{"formula": "TiSi", "sg": "Cmmm, No. 65", "case": "starting from the Amm2 structure", "xc": "GGA-PBE", "density of states within about 0.2 eV of the Fermi level [states/eV per atom]": 0.539}
{"formula": "LaSi2NbO8", "sg": "I-4m2", "xc": "GGA-PBE", "calculated band gap [eV]": 2.30}
{"formula": "HfSSe", "sg": "P3m1, No. 156", "case": "under 0.5 GPa pressure", "xc": "DFT-LDA", "calculated smallest direct gap [eV]": 1.412}
{"formula": "In2TeSe", "sg": "R3m", "xc": "PET-OMat-S+D3(BJ) (machine-learned potential)", "elastic constant C44 [GPa]": 11.15, "Poisson's ratio (Hill average)": 0.261}